With r²SCAN, we obtain for SmRh6Ge4 (samarium rhodium germanide) [P-6m2] a formation energy of -0.79 eV atom⁻¹.
With r2SCAN+U, we obtain for Ag1 Cu4 O12 P3 [C2/c] a formation energy of -1.70 eV atom⁻¹.
Calculations on intermetallic Ti2Ni3Cu3 [R32] with r²SCAN yield a formation energy of -0.26 eV atom⁻¹.
Calculations on intermetallic W4Cr3 [I4/mmm] with r²SCAN yield a formation energy of 0.17 eV atom⁻¹.
With r²SCAN, we obtain for fluorite-type AuGa2 a formation energy of -0.23 eV atom⁻¹.
Calculations on SrGa2P2 [P63/mmc] with r²SCAN yield a formation energy of -0.79 eV atom⁻¹.
Calculations on intermetallic TiPd4Al [C2/m] with r²SCAN yield a formation energy of -0.70 eV atom⁻¹.
With r²SCAN, we obtain for intermetallic CaY2Ni9 [R-3m] a formation energy of -0.26 eV atom⁻¹.
With r2SCAN+rVV10, we obtain for Ba5AuAs (barium gold arsenide) [P2_1/m] a formation energy of -0.65 eV atom⁻¹.
Calculations on Sr2Ag2BiAs [P-6m2] with r2SCAN+rVV10 yield a formation energy of -0.78 eV atom⁻¹.
Calculations on intermetallic LaYCo17 [R3m] with r²SCAN yield a formation energy of -0.03 eV atom⁻¹.
With r²SCAN, we obtain for As1 In3 Na4 S8 [R-3m] a formation energy of -0.97 eV atom⁻¹.